{"formula": "Ta3Au", "sg": "P4/mmm", "case": "(110) surface, 9.5 Å film", "xc": "PBEsol", "computed band-gap energy [eV]": 0.0, "experimental value": "bulk Ta3Au (A15, Pm-3n): band gap = 0 eV (a metal, no gap)"}
{"formula": "Ti₂ZrMoSe₈", "sg": "C2/m, #12", "xc": "r²SCAN+rVV10", "atomic volume [Å³ per atom]": 23}